First-principles data

We ran MACE-MPA-0 (machine-learned potential) on orthorhombic Nb3SiN (Cmcm, no. 63) and found that its ΔEf is -0.85 eV/atom.

When a (001)-oriented film of calcium peroxide (about 14 Å thick, with Sr for the outermost Ca) is calculated with HLE16, the computed minimum vertical band gap is 2.629 eV.

When a neutral rhodium vacancy defect (site 2 of 3) in tetragonal Ca2Rh4InSb3 (P-4m2, no. 115) (30-atom cell) is calculated with HSE06, the density of states N(E) averaged over approximately EF ± 0.4 eV is 0.456 states/eV per atom.

We ran HSE06+D3(BJ) on arsenic at the sulfur position in rhombohedral LaSAt (R-3m, no. 166) (1 in 8) and found that its computed width of the largest electronic gap close to EF is 1.687 eV, its computed occupied-unoccupied gap is 1.101 eV, its total magnetic moment per cell is 1 μB and its largest atomic spin magnetic moment is 0.308 μB.

We ran r2SCAN on tetragonal HfCrN (P4/nmm, no. 129) (remark: doubtful: the cells may be in different spin or electronic states, so their differences needn't come from the stated change) and found that its cell parameter a is 3.102 Å and its c-axis lattice parameter is 7.370 Å.

We ran r2SCAN+rVV10 on a neutral C interstitial in Ta2NbWCo8 (P3m1) (36-atom cell) and found that its density of states N(E) averaged over approximately EF ± 0.4 eV is 1.091 states/eV per atom, its near-EF spin polarization is -21.60 %, its total magnetic moment per cell is 37.8 μB and its largest atomic spin magnetic moment is 1.821 μB.

We ran WC on a (10-11) film of Ti2Ta (about 9 Å thick) and found that its WF is 4.54 eV.

When a neutral selenium antisite on the tungsten site (next to 4 S and 2 Se) in orthorhombic NbW3S2Se6 (Imm2, no. 44) (24-atom cell) is calculated with r2SCAN+D3(BJ), the density of states N(E) averaged over approximately EF ± 0.4 eV is 0.201 states/eV per atom.

We ran HSE06 on the (11-20) surface of trigonal In4N3As (P3m1, no. 156) (9.2 Å film) and found that its conduction band minimum below the vacuum level is 4.54 eV.

When trigonal barium antimonate (P-31m, no. 162) is calculated with MACE-MPA-0 (machine-learned potential), the stiffness matrix element C44 is 32.92 GPa, the Hill-averaged Poisson ratio is 0.281, the longitudinal acoustic velocity (polycrystalline average) is 5.121 km/s, the aggregate shear-wave velocity VS is 2.827 km/s and the elastic Debye temperature θD is 368.8 K.

We ran PBEsol on La8Sb4AsS3 (C2/m) and found that its aggregate shear-wave velocity VS is 2.444 km/s and its elastic Debye temperature θD is 261.7 K.

When a (001)-oriented film of calcium ruthenium trioxide (about 8 Å thick, with S for the outermost O) is calculated with HSE06, the magnetic moment is 0.27 Bohr magnetons per atom.

We ran r2SCAN on manganese at the iron position (site 2 of 2) in tetragonal Fe4CoNi15 (P4/mmm, no. 123) (25% Mn) (remark: doubtful) and found that its c-axis lattice parameter is 17.64 Å.

We ran PBEsol on a (100)-oriented film of NiHfAs2 (about 10 Å thick (on the ordered crystal's own axes), with P for the outermost As) and found that its WF is 4.63 eV.

When rhombohedral Zr3Nb3Pt2 (R32, no. 155) is calculated with r2SCAN-L, the density of states N(E) averaged over approximately EF ± 0.4 eV is 0.807 states/eV per atom.

We ran PBEsol on K substituting for La in CaLaSe2 (P4/mmm) (6.25% K) and found that its density of states N(E) averaged over approximately EF ± 0.4 eV is 0.361 states/eV per atom.